Computed values

formula, theory, remark, result, experiment
cubic HfRu(110)/GaSe(0001) [P-6m2] stack, r2SCAN+rVV10 with HSE06 band edges, this method failed a lab check: a barrier's change between two metals on one substrate, electron barrier height 0.484 eV; hole barrier height 1.30 eV, -
tetragonal CoPt(001)/orthorhombic MgGeN2(010) stack, r2SCAN+rVV10 with HSE06 band edges, this method failed a lab check: a barrier's change between two metals on one substrate, electron barrier height 1.75 eV; hole barrier height 2.41 eV, -
Sb(0001)/monolayer WSi2N4, r2SCAN+rVV10 with HSE06 band edges, "this method failed a lab check: a barrier's change between two contacts, against spectra", electron barrier height 1.23 eV; hole barrier height 1.46 eV, -
hexagonal MoP(0001)/cubic RuS2(100) stack, r2SCAN+rVV10 with HSE06 band edges, this method failed a lab check: a barrier's change between two metals on one substrate, electron barrier height 0.130 eV; hole barrier height 1.62 eV, -
"Fm-3m Al(111) on R-3m RbSmO2(10-14), fit 4", r2SCAN+rVV10 with HSE06 band edges, this method failed a lab check: a barrier's change between two metals on one substrate; 4f levels left out, electron barrier height 1.35 eV; hole barrier height 3.54 eV, -
hexagonal VP(10-10)/cubic BAs(110) stack, r2SCAN+rVV10 with HSE06 band edges, this method failed a lab check: a barrier's change between two metals on one substrate, electron barrier height 1.50 eV; hole barrier height 0.254 eV, -
NiGa on GaP(110), r2SCAN with HSE06 band edges, this method failed a lab check: a barrier's change between two contacts on one III–V crystal; this method failed a lab check: a barrier's change between two nitrides or other such compounds on Si or Ge, electron barrier height 1.31 eV; hole barrier height 0.927 eV, -
Im-3m K(110) on Fm-3m K2Pt(110), r2SCAN+rVV10 with HSE06 band edges, this method failed a lab check: a barrier's change between two metals on one substrate, electron barrier height 0.365 eV; hole barrier height 1.46 eV, -
Pm-3m TmTl(110) on P-3m1 SrZn2As2(0001), r2SCAN+rVV10 with HSE06 band edges, this method failed a lab check: a barrier's change between two metals on one substrate; 4f levels left out, electron barrier height 0.710 eV; hole barrier height 0.377 eV, -
orthorhombic BiTi8O7(010)/monoclinic SrNb2O6(011) stack, r2SCAN+rVV10 with HSE06 band edges, this method failed a lab check: a barrier's change between two metals on one substrate, electron barrier height 0.644 eV; hole barrier height 3.87 eV, -
P21/m HfTe3(001) on P4/nmm PrSF(001), r2SCAN+rVV10 with HSE06 band edges, this method failed a lab check: a barrier's change between two metals on one substrate; 4f levels left out, electron barrier height 0.687 eV; hole barrier height 1.39 eV, -
trigonal ZrTe2(0001)/monoclinic BiO2(11-1) stack, r2SCAN+rVV10 with HSE06 band edges, this method failed a lab check: a barrier's change between two metals on one substrate, electron barrier height 0.214 eV; hole barrier height 2.09 eV, -
Pt2Si on Si(111), r2SCAN with HSE06 band edges, -, electron barrier height 0.690 eV; hole barrier height 0.429 eV, "Pt2Si on Si: Schottky barrier for electrons = 0.78 eV ((100) face, n-type)"
Cd on Ga2AsSb(110), r2SCAN with HSE06 band edges, this method failed a lab check: a barrier's change between two contacts on one III–V crystal; this method failed a lab check: a barrier's change between two nitrides or other such compounds on Si or Ge, electron barrier height 0.255 eV; hole barrier height 0.157 eV, -
interface between Pt(111) and NaTaO3(001) (orthorhombic perovskite structure), r2SCAN+rVV10 with HSE06 band edges, -, electron barrier height 0.908 eV, -
"cubic NdS(100)/orthorhombic BaZnOS(110) stack, lattice match 2", r2SCAN+rVV10 with HSE06 band edges, this method failed a lab check: a barrier's change between two metals on one substrate; 4f levels left out, electron barrier height 0.861 eV; hole barrier height 2.52 eV, -